Calculated properties

triclinic C6H6N2O2Te (space group No. 2) (pressurized to 1 GPa) was studied in r²SCAN+D3(BJ), where its lowest zone-center optical phonon frequency (negative if imaginary) equals 37.63 cm⁻¹.

triclinic C2H7ClN4O4Te (space group No. 2) was studied in MACE-MPA-0+D3(BJ) (machine-learned potential), where its lowest zone-center optical phonon frequency (negative if imaginary) equals 37.80 cm⁻¹.

Within MACE-MPA-0 (machine-learned potential), Ca2NiAu3Ga4 (space group P-4m2) is found to have a lowest zone-center optical phonon frequency (negative if imaginary) of 13.28 cm⁻¹.

TiV3Cr8 (space group P-4m2) was studied in PET-OMat-S (machine-learned potential), where its lowest zone-center optical phonon frequency (negative if imaginary) equals 161.6 cm⁻¹.

Within PET-OMAD-S (machine-learned potential), Ga2Al4AsSb5 (space group P3m1) is found to have a lowest zone-center optical phonon frequency (negative if imaginary) of 30.46 cm⁻¹.

Within r²SCAN+rVV10, ludlockite PbFe4As10O22 (biaxial ε_∥ = -1%, (001) plane) (remark: not the ground state) is found to have a lowest zone-center optical phonon frequency (negative if imaginary) of 37.34 cm⁻¹.

Within MACE-MPA-0 (machine-learned potential), Rh3CuAl2 (space group P3m1) is found to have a lowest zone-center optical phonon frequency (negative if imaginary) of 58.24 cm⁻¹.

Within HSE06 hybrid DFT, trigonal Ba2Li6In (space group No. 164) is found to have a lowest zone-center optical phonon frequency (negative if imaginary) of 61.47 cm⁻¹.

Within MACE-MPA-0 (machine-learned potential), monoclinic VSnPtTe6 (space group No. 8) is found to have a lowest zone-center optical phonon frequency (negative if imaginary) of 38.94 cm⁻¹.

Ti2MoRh (space group Fm-3m) was studied in PET-OMat-S (machine-learned potential), where its lowest zone-center optical phonon frequency (negative if imaginary) equals 192.1 cm⁻¹.

cubic TaNbNiAl (space group No. 216) was studied in PET-OMat-S (machine-learned potential), where its lowest zone-center optical phonon frequency (negative if imaginary) equals 89.68 cm⁻¹.

trigonal In4NP2As (space group No. 156) was studied in MACE-MPA-0 (machine-learned potential), where its lowest zone-center optical phonon frequency (negative if imaginary) equals 20.55 cm⁻¹.

Within SevenNet-l3i5 (machine-learned potential), Sr2Rh4CuSb3 (space group P-4m2) is found to have a lowest zone-center optical phonon frequency (negative if imaginary) of 47.55 cm⁻¹.

monoclinic SbO2IF8 (space group No. 14) (pressurized to 2 GPa) was studied in PET-MAD-S 1.6+D3(BJ) (machine-learned potential), where its lowest zone-center optical phonon frequency (negative if imaginary) equals 48.09 cm⁻¹.

Within vdW-DF, hexagonal SrHgAs (space group No. 187) is found to have a lowest zone-center optical phonon frequency (negative if imaginary) of -61.02 cm⁻¹.

tetragonal CS2 (space group No. 136) ((001) plane strained biaxially by +2.25%, remaining dimensions unchanged) was studied in rVV10, where its lowest zone-center optical phonon frequency (negative if imaginary) equals 54.15 cm⁻¹.